Simulation summary

Compound  Space group  System  Functional  κ$_{lat}$ along the lowest-conductivity axis (T = 300 K, BTE, r²SCAN) [W m-1 K-1]  κ$_L$ anisotropy (max/min) at 300 K from the r²SCAN phonon BTE  Mean phonon Γ/ω at 300 K (r2SCAN BTE) [%]  off-diagonal share of the lattice thermal conductivity at 300 K from r2SCAN Boltzmann transport [%]
Lu$_3$YO$_6$  R3  temperature: 300  Boltzmann equation in r2SCAN  10.93  1.07  1.70  2.00